## rock-salt hafnium monocarbide
DFT (PBEsol) results
volume: 12.3 Å³ per atom